Crystal; Space group; Case; Method; Remark; Result; experiment
4H-silicon carbide; -; tantalum-for-carbon substitution, at the 2a Wyckoff position with 4 Si nearest neighbours, average distance 1.89 Å; r²SCAN; the spin is unsure; "number of unpaired electrons per defect of charge +2 1; number of unpaired electrons per defect of charge +1 0.0; number of unpaired electrons per defect of charge 0 1; number of unpaired electrons per defect of charge -1 0.0; Ta local moment for q = +2 (PAW sphere) 0.54 μB"; -
gaseous Y(OMe); -; name: methoxoyttrium; PBE0-D3(BJ)//ωB97X-D3(BJ); not checked against measurements; "vertical IP 5.89 eV; adiabatic ionisation potential (AIP) 5.83 eV"; -
TaSi₂ (tantalum disilicide); P6₄22; (101̄1) facet, outer planes as cut: TaSi/Si/Si/Si at depths of 0.0/0.5/1.1/1.2 Å; optB88-vdW//rev-vdW-DF2; not checked against measurements; work function 4.31 eV; TaSi2 (P6222): work function = 4.71 eV (298 K)
amorphous Ta₂O₅ surface bearing 4.7 OH groups per nm²; -; reaction Hf(NEtMe)4 → Hf(NEtMe)3* + NEtMe* (Hf(NEtMe)4 = tetrakis(ethylmethylamido)hafnium), lateral cell area 1.27 nm², under 10 Pa of gas; transition-state theory on ωB97M-V//r²SCAN+rVV10; "r2SCAN+rVV10 missed its lab check on sticking probabilities; crowded by its periodic images; one patch of a glass that a learned potential made; other bonds change too; the product can fall back, so it assumes a further step that takes 1 s; the slab has a lower form; with estimated vibrations"; "log10 of the site-normalised net rate (s⁻¹) at 150 °C, parallel reactions not considered -5.0; log10 of the site-normalised net rate (s⁻¹) at 250 °C, parallel reactions not considered -4.1; log10 of the site-normalised net rate (s⁻¹) at 350 °C, parallel reactions not considered -4.9; log10 of the site-normalised net rate (s⁻¹) at 450 °C, parallel reactions not considered -6.7"; -
MnCl2(10-14); -; reaction Mn(py)* + pyridine(g) → Mn(py)2* (py = pyridine) at a top Mn atom (originally bonded to 5 Cl), 1.58 nm² cell; r²SCAN+rVV10; "not checked against measurements; a state may be metastable"; reaction energy of the ligand's uptake -0.51 eV; -
diamond-cubic germanium; -; substitutional silicon impurity paired with a substitutional boron impurity, at the measured lattice, charge -1, atom: Ge with 1 Si at 2.44 Å and 3 Ge at 2.45 to 2.47 Å, 2.4 Å from the defect; PBEsol ΔSCF on r²SCAN geometries; "such values missed their lab check; one k-point can split like atoms by about 0.3 eV"; change in germanium 2p binding energy from its perfect-crystal value -0.22 eV; -
pristine RuAl(110); -; "surface Ru atom (bonded to 6 Al and 4 Ru, and to C of the adsorbate; 0.1 Å above the adsorbate-free surface's top heavy atom; one of 2 alike) beside reacted Mo(CO)6 (split into C5MoO5 (on Al and Ru) and CO (on Al and Ru)), surface concentration Γ = 1.00 nm⁻²"; RPBE ΔSCF on r²SCAN+rVV10 geometries; "its lab check passed, but had no case like this; other products may be lower"; ΔEB(Ru 3d5/2) relative to the substrate line 0.03 eV; -
SiH₄* dissociation into SiH₃* and H* on the Si-terminated (112) surface of tetragonal MoSi₂ with 12.1 preadsorbed O atoms per nm²; -; 1.24 nm² of surface per periodic cell; harmonic transition-state theory on optB88-vdW//rev-vdW-DF2; "the same calculation in rev-vdW-DF2 missed its lab check on clean surfaces' barriers; the surface itself rearranges; the layer has a lower arrangement that the search missed; the barrier may be too high, as the path starts above the reactants' lowest state; the layer rearranges into a higher form than its reference, and a lower one may exist; may include a further rebuilding of the surface"; "log10 of the forward rate constant in s⁻¹ at 200 °C -3.6; log10 of the forward rate constant in s⁻¹ at 300 °C -0.8; log10 of the forward rate constant in s⁻¹ at 400 °C 1.1; 300 °C reverse rate constant per site at unit coverages, log10(k/s⁻¹) 3.1"; -
amorphous SiO2 of ordinary density, built by bond switching; -; one H2 molecule, at one cell's bottleneck, in a ring of 9 Si and 9 O atoms, centred 2.13 Å from the nearest atom of the undisturbed glass, closest contact H to O 2.24 Å; transition-state theory on r²SCAN+rVV10; "this method missed its lab check on average over such films; the glass is a bond-switching model; uncertain by an order of magnitude or more; this model of silica is too open, and so too permeable"; "cell-specific log10 permeability (mol/(m s Pa), dilute gas, T = 25 °C) -21.1; cell-specific log10 permeability (mol/(m s Pa), dilute gas, T = 200 °C) -18.0; cell-specific log10 permeability (mol/(m s Pa), dilute gas, T = 400 °C) -16.4; cell-specific log10 permeability (mol/(m s Pa), dilute gas, T = 900 °C) -14.7"; -
a-In-Zn-O (cation ratio In:Zn = 1:2); -; "In atom (with a share of the trapped electrons; neighbours O at 2.07, 2.11, 2.26 and 2.33 Å; nearest metal In at 3.05 Å; 2.78 Å from the defect) at interstitial H (charge -1; as a hydroxyl; nearest metals Zn at 2.4 Å, Zn at 2.5 Å, In at 2.6 Å, In at 2.6 Å and In at 2.8 Å)"; r²SCAN; "such values missed their lab check, which had only other elements; a learned potential made the glass; it may ionize in a larger cell; metals trap two of the electrons, and in HSE06 such forms are almost never as stable as charge +1; includes a lasting rearrangement of the glass; the sign means little, as η is near 1"; "nuclear quadrupole interaction constant C_Q(¹¹⁵In) -224 MHz; quadrupolar asymmetry parameter ηQ 0.95"; -
α-aluminum oxide; -; hydrogen at an interstitial site paired with a fluorine-for-oxygen substitution, charge state 0; r²SCAN; such values missed their lab check, which had only other elements; Al 2p initial-state CLS (binding-energy scale, perfect-crystal reference) of one atom at a distance of 4.7 Å from the defect centre -0.18 eV; -
amorphous HfO₂ bearing 6.7 OH groups per square nanometer; -; -; PBEsol ΔSCF on r²SCAN+rVV10 geometries; "its lab check passed, but had no case like this; one small patch, and a learned potential made the glass"; interior O 1s BE (depth ≈ 6 Å, vs. E_vac, one-point calibration to experiment) 534.51 eV; -
diamond cubic silicon; -; fluorine at an interstitial site paired with a substitutional arsenic impurity, ground-state configuration in each charge state; DD-r²SCAN; the pair may not be bound; "ΔV_rel (q = +2, EF = EV) 15.6 Å³; relaxation volume ΔV_rel of the +2 charge state, Fermi energy at the conduction band edge 10.2 Å³; biaxial strain coefficient of the defect formation energy ((001) plane, tensile positive), lowest value over all orientations, charge state +2, Fermi energy at the valence-band edge -123 meV/%; (dE_f/dε_∥)_max over orientations, (001) biaxial strain, tension positive, q = +2, EF = E_VBM -121 meV/%; lowest slope of formation energy vs. tensile strain among defect orientations, uniaxial stress along [110], charge +2, Fermi level at the valence band maximum -101 meV/%; max. dE_f/dε over orientations (uniaxial stress ∥ [110], tensile ε > 0, q = +2, EF = E_VBM) -13 meV/%"; -
TiSi₂ growth on the Si-terminated (111) surface of C54-phase TiSi₂ by thermal ALD (Ti(C₆H₆)₂ first, SiH₃CH₃ second); -; doses: 10 Pa for 2 s then 100 Pa for 10 s, with 5 s purges; a mean-field microkinetic model on r²SCAN+rVV10//rev-vdW-DF2 (worse than guessing on published processes); "this model missed its lab check; the model has no sink for the precursor's carbon, so any that stays limits growth; saturation is unsure, as dense layers rebuild the surface; no growth of TiSi2, with solid C favoured; that may be false, as this functional puts deposition too far uphill"; "net GPC (Si, 300 °C) 0.00 atoms/nm²; net GPC (Ti, 300 °C) 0.00 atoms/nm²"; -
the reaction SiHCl2* → SiCl2* + H* on Ru/Si-terminated CsCl-type RuSi(110); -; -; rev-vdW-DF2; -; "Si-H bond length in the transition state (breaking bond) 3.47 Å; transition-state imaginary-mode wavenumber with immobile slab atoms, sign dropped 465 cm⁻¹; net atomic Bader charges summed over the adsorbate in the transition state -0.03 e; ZPVE correction to the forward barrier height -0.08 eV"; -
first transition state in the aqueous cleavage of the Ti-N bond of Ti(OH)3-NHTi(OH)3 (a cluster model of the oxidised surface of a nitride of Ti) by HO2⁻ (keeping its O-O bond); -; "3 further explicit waters, etchant at 1 mol/L, a path on which the metal first binds the new group; at this point: Ti-O forms"; B3LYP-D4/C-PCM; -; "Ti(central)–N(leaving) bond length 2.083 Å; unsigned wavenumber of the imaginary mode 62 cm⁻¹; length of the forming Ti–O bond 3.183 Å; angle between the forming bond and the leaving-group bond 163 deg"; -
the gas-phase reaction Ti(C5Me5)(OMe)3 + H2O → Ti(OH)(OMe)3 + C5Me5H; -; -; ωB97M(2)//PBE0-D3(BJ); not checked against measurements; ΔH_298K for the reaction 32.7 kJ/mol; -
HfZrO4; Pc; interstitial H next to interstitial O, polar orthorhombic phase, Hf and Zr in alternate (001) planes, charge -1, at a 3-fold site of O, C1 symmetry; PBEsol at r²SCAN's lattice; further local modes may be missing; "d(H···O) from the defect H to the closest acceptor it faces 1.542 Å; oxygen–hydrogen bond distance in the defect center 1.012 Å"; -
a-In-Ga-O (cation ratio In:Ga = 1:2); -; "In atom (neighbours O at 1.99, 2.04 and 2.10 Å; nearest metal Ga at 2.82 Å; 2.17 Å from the defect) with the most spin in its sphere at an O vacancy (charge +1; the missing O was bonded to 1 In and 2 Ga; nearest metals Ga at 1.5 Å, Ga at 2.1 Å, In at 2.2 Å, Ga at 3.4 Å and Ga at 3.4 Å)"; HSE06 on r²SCAN geometries; "a learned potential made the glass; this form is never the stable one in HSE06"; "s-channel spin population in the atom's projector augmented-wave sphere 0.067 electrons; p-electron spin moment of the atom within its PAW sphere 0.093 electrons; d-orbital spin population in the atom's PAW sphere 0.010 electrons"; -
reaction W(N(CH3)2)2* + O* → W(CH3NCH2)(N(CH3)2)* + OH* on W(110); -; -; harmonic transition-state theory on optB88-vdW//rev-vdW-DF2; the same calculation in rev-vdW-DF2 missed its lab check on barriers; "log10 of the forward rate constant in s⁻¹ at 200 °C, per site at unit coverages -5.8; log10 of the forward rate constant in s⁻¹ at 300 °C, per site at unit coverages -2.6; log10 of the forward rate constant in s⁻¹ at 400 °C, per site at unit coverages -0.3; 300 °C reverse rate constant per site at unit coverages, log10(k/s⁻¹) 3.4"; -
amorphous InGaZnO₄ bearing 6.9 OH groups per square nanometer; -; "Si atom (in Cl3Si; bonded to 3 Cl, and to O of the surface) of reacted SiCl4 (split into Cl3Si (on O) and Cl (on Ga)), surface concentration Γ = 0.86 nm⁻²"; HSE06 ΔSCF on r²SCAN+rVV10 geometries; "not checked against measurements; one small patch, and a learned potential made the glass; the surface is metastable, as it has a lower form; other products may be lower"; ΔBE(Si 2p3/2) vs. gas-phase SiCl₄ (reference Si bonded to 4 Cl) -1.82 eV; -
Lu/Nb co-substituted Pca2₁ ZrO₂ (Lu on 3.12% of cation sites, Nb on 3.12% of cation sites); -; stress-free, Zr₃₀LuNbO₆₄ SQS supercell, one configuration; DFT-LDA; -; "mean static k value at fixed strain 24.8; static dielectric constant along the long a axis at fixed strain 21.6; static dielectric constant along b at fixed strain 27.1; εc at fixed strain (static, polar axis) 25.7"; -
amorphous In-Ga-Zn oxide (In:Ga:Zn = 4:1:1); -; "O atom (bonded to 3 In; 2.46 Å from the defect) at an O vacancy holding two H (charge +2; as one H on metal and a hydroxyl; the missing O was bonded to 4 In; nearest metals In at 2.1 Å, In at 2.2 Å, In at 2.3 Å, In at 2.7 Å and In at 3.6 Å)"; r²SCAN; "not checked against measurements; a learned potential made the glass; includes a lasting rearrangement of the glass; without the cell's charged background, about 0.2 eV higher per unit of positive charge; with the core hole its sign may differ"; "ΔEB(O 1s, initial state) with respect to the pristine-film O average -0.09 eV; initial-state O 1s core-level binding energy shift relative to the same atom in the defect-free structure 0.37 eV"; -
sinoite (disilicon dinitride oxide); -; hydrogen at an interstitial site paired with a carbon-for-nitrogen substitution, charge state -1, total spin 1/2, approximate point group C1; r²SCAN on HSE06 geometries; this charge is never the stable one; "N↑ − N↓ summed over all C atoms 0.35 electrons; N↑ − N↓ summed over all H atoms 0.35 electrons; N↑ − N↓ summed over all N atoms 0.09 electrons; N↑ − N↓ summed over all O atoms 0.08 electrons; N↑ − N↓ summed over all Si atoms 0.12 electrons"; -
[AuBr₃(H₂O)] + Br⁻ = [AuBr₄]⁻ + H₂O in water; -; -; ωB97M-V/SMD//B3LYP-D4 with 12 explicit outer waters; "this method missed its lab check; the method's mean absolute error on like measurements is 1.8 log units"; "base-10 logarithm of the binding constant K at 25 °C 6.7; standard reaction free energy ΔG° at 25 °C -38.0 kJ/mol"; -
clean ruthenium (0001) surface; -; "HfCl4 adsorbed on a full inhibitor layer of benzenethiol (bound by PhSH → C6H5* + S* + ½ H2; 1.9 per nm²), lateral cell area 1.57 nm², under 10 Pa of gas"; transition-state theory on optB88-vdW//r²SCAN+rVV10; "not checked against measurements; the inhibitors move aside, over an unknown barrier; with estimated vibrations"; common logarithm of the fraction of sites occupied by the intact molecule at equilibrium at 250 °C, disregarding reactions -6.5; -
(110) surface of MgF₂; -; top Mg atom (originally bonded to 5 F) carrying 2 NH3, simulation cell with a 1.58 nm² cross-section parallel to the surface; r²SCAN+rVV10; a state may be metastable; "Bader net atomic charge (NAC) of Mg 1.79 e; total ligand charge from Bader analysis 0.04 e; outward shift of the Mg atom 0.74 Å; shortest Mg–surface bond length 2.00 Å; CN of Mg to the surface (remaining bonds, excluding ligands) 4"; -
monoclinic ZrO₂(1̄11), hydroxylated (4.5 bridging OH per nm²); -; "reaction O-H* + Ru(EtCp)2 → O-Ru(EtCp)* + EtCpH (Ru(EtCp)2 = bis(ethylcyclopentadienyl)ruthenium) at a full inhibitor layer of acetylacetone (enol) (bound by Hacac + OH* → C5H7O2* + H2O; 3.0 per nm²), lateral cell area 1.33 nm², under 10 Pa of gas"; transition-state theory on optB88-vdW//r²SCAN+rVV10; "not checked against measurements; from a constrained structure, not a true saddle; the final products' energy is unknown; with estimated vibrations"; "log10 of the site-normalised net rate (s⁻¹) at 150 °C, parallel reactions not considered -56.2; log10 of the site-normalised net rate (s⁻¹) at 250 °C, parallel reactions not considered -45.9; log10 of the site-normalised net rate (s⁻¹) at 350 °C, parallel reactions not considered -38.8"; -
amorphous Ga2O3; -; "O vacancy (charge +1; the missing O was bonded to 3 Ga; nearest metals Ga at 1.7 Å, Ga at 2.1 Å, Ga at 2.4 Å, Ga at 2.6 Å and Ga at 3.3 Å)"; LAK on r²SCAN geometries; "not checked against measurements; a learned potential made the glass; this form is never the stable one in HSE06"; "second-moment width √M2 of the full In, Ga and H ESR hyperfine envelope 120.1 mT; overall ESR hyperfine broadening from In, Ga and H nuclei (standard deviation σ, single dominant nucleus excluded) 5.0 mT; normalized participation ratio of the spin density (~180-atom cell) 0.027"; -
the gas-phase dissociative ionization e⁻ + GaMe2(iPr) → GaMe(iPr)⁺ + CH3 + 2 e⁻; -; -; CCSD(T)//ωB97X-D3(BJ); not checked against measurements; 0 K thermochemical threshold energy 9.06 eV; -
β-Si₃N₄(0001) slab carrying 6.0 OH and 6.0 NH surface groups per nm²; -; reaction O-H* + RuCpEt(CO)2 → O-Ru(C5H5)(CO)2* + C2H6 (RuCpEt(CO)2 = dicarbonyl(cyclopentadienyl)(ethyl)ruthenium), cell footprint 1.50 nm²; optB88-vdW//r²SCAN+rVV10; "r2SCAN+rVV10 missed its lab check on barriers; the slab has a lower form"; "transition-state energy relative to the adsorbed state 1.30 eV; ΔETS (vs. separated reactants) 0.47 eV"; -
CH₂* dissociation to CH* + H* at the (111) surface of copper; -; -; optB88-vdW//rev-vdW-DF2; the same calculation in rev-vdW-DF2 missed its lab check; energy barrier for the surface reaction from the adsorbed initial state 1.00 eV; -